DFT results

Q: What does TASK give for Ca3InO (Pm-3m)?
A: The electronic DOS in a window of about ±0.4 eV centered on the Fermi energy is 0.469 states/eV per atom.

Q: What does SG4 give for a gallium atom occupying a boron lattice site (Ga_B) in NbPtB (Cmcm) (1/10 substitution)?
A: The electronic DOS in a window of about ±0.4 eV centered on the Fermi energy is 0.424 states/eV per atom.

Q: What does mBEEF give for Pt8In (I4/mmm) (remark: doubtful: it includes the strain energy of another functional's geometry)?
A: The enthalpy of formation is -0.2 eV atom⁻¹.

Task: estimate the HSE06 result for a cesium atom occupying a barium lattice site (Cs_Ba) in Ba4Sb3 (I-43d) (1/16 substitution) (remark: doubtful: it includes the strain energy of another functional's geometry).
Answer: substitution energy 2.4 eV

Q: What does HISS give for a Hf2NbAg(110) slab (P4/mmm) (thickness t = 7.1 Å) (remark: doubtful: it includes the strain energy of another functional's geometry)?
A: The surface energy γ is 2.0 J/m^2.

Q: What does PBEsol+DMFT give for a FeCo4Ga5(110) slab (P4/mmm) (thickness t = 8.0 Å)?
A: The maximum long-time d-shell magnetic moment in the paramagnetic phase is 1.984 μB and the maximum short-time (τ = 0) d-shell moment is 2.386 μB.

Q: What does r2SCAN give for a ThRuSi3(100) slab (I4mm) (thickness t = 4.2 Å)?
A: The WF is 4.2 eV.

Task: estimate the AK13 result for Mg3Cd3Se2Te4 (P3m1).
Answer: calculated largest gap near E_F 2.367 eV and calculated occupied-unoccupied gap 2.367 eV

Q: What does WC give for a sodium atom occupying a niobium lattice site (Na_Nb) in cubic perovskite BaNbO3 (Pm-3m) (1/8 substitution) (remark: doubtful)?
A: The electronic DOS in a window of about ±0.4 eV centered on the Fermi energy is 0.209 states/eV per atom.

Q: What does HSE03 give for the (110) surface of ScAg4 (I4/m) (13.8 Å film)?
A: The WF is 4.2 eV.

Task: estimate the LDA result for Mn4PdNi5 (Pmmm).
Answer: net magnetization 1.6 μB per atom

Task: estimate the PBEsol result for Ti7PtAg4 (C2/m).
Answer: ρ_calc 8.255 g/cm^3, avg. NN distance r_NN 2.696 Å, a-axis lattice constant 8.266 Å, unit-cell parameter b 8.409 Å, length of lattice vector c 5.946 Å and lattice angle β of the conventional cell 110.6 °

Q: What does PBEsol give for Pd10Au2In3Bi (Pmmm)?
A: The Pd5AuIn2–Pd5AuBi2 mixing energy (I4/mmm endmembers as reference) is -28.20 meV per atom.

Q: What does HSE06 give for a GaAl3P3As(11-20) slab (P3m1) (thickness t = 7.8 Å)?
A: The E_vac − E_CBM is 3.6 eV.

Task: estimate the r2SCAN+D3(BJ) result for a bismuth atom occupying a selenium lattice site (Bi_Se) (site 3 of 4) in In8Te3Se4S (P3m1) (1/12 substitution).
Answer: substitution energy 2.1 eV

Task: estimate the PBEsol result for Mg5Pd4Ni (P4/mmm) (remark: doubtful).
Answer: electronic DOS in a window of about ±0.2 eV centered on the Fermi energy 0.304 states/eV per atom